Computed values

Formula	Space group	Case	experimental value	Theory	Remark	Result
Pb2SnNb3O9 (lead tin niobium oxide)	P-3m1	-	-	PBE+U	-	DOS within ~0.4 eV of E_F 0.362 states/eV per atom
hexagonal Laves phase Fe2Hf	-	-	Fe2Hf (MgCu2 type, Fd-3m): saturation moment per atom 0.973 μB	LDA (VWN)	-	magnetic moment per atom 0.9 Bohr magnetons per atom
LiFeNb2O6 (lithium iron niobium oxide)	Pmm2	under 8 GPa	-	LAK	-	magnetic moment per atom 0.3 Bohr magnetons per atom
zincblende GeSi	-	-	-	PET-MAD-S 1.6 (machine-learned potential)	-	arithmetic mean of the Voigt and Reuss shear moduli 47.42 GPa; Hill Young's modulus E_H 118.3 GPa; relative energy E_rel (reference: I-4m2 structure) 5.50 meV atom⁻¹; Poisson's ratio (Hill) 0.247; calculated Vickers hardness (empirical relation) 7.161 GPa; aggregate compressional wave velocity V_P 6.013 km s⁻¹
O4SiZn2	I-42d	-0.75% (001) biaxial strain	unstrained O4SiZn2 (willemite, R-3): band gap 5.4 eV	PBE	-	computed band gap 2.7 eV
TiPtS4 (titanium platinum sulfide)	P2/m	-	-	PBE+D3(BJ)	-	volume 18 Å3/atom
ScV2Ru5B2 (scandium vanadium ruthenium boride)	Cmmm	-	-	PBE	-	magnetic moment per atom 0.0 Bohr magnetons per atom
LaFe3B4O12	R32	+1.5% biaxial strain in the (0001) plane	-	r2SCAN	not the ground state	out-of-plane strain normal to (0001) -1.674 %
CaTa2O6 (calcium tantalum oxide)	P42/mnm	+2.4% biaxial (100) strain at constant perpendicular cell length	-	PBE	-	⟨d_NN⟩ 2.060 Å; shortest Ta–X distance (X in the first shell) 2.022 Å; distance from Ta to its farthest first-shell neighbor 2.050 Å
rocksalt ClCs	-	-2% (001) biaxial strain	-	PBEsol	-	strain-induced change in total energy 4.666 meV atom⁻¹; average of the two in-plane principal stresses (tension taken as positive) -0.893 GPa
TiSiO4	P21/c	on the lattice of GeSiO4	-	PBE	-	⟨d_NN⟩ 1.785 Å; average of the 6 shortest interatomic distances from the Ti site 1.930 Å
GeO6Zr2	C222	-	-	PBEsol	-	computed direct band gap 4.629 eV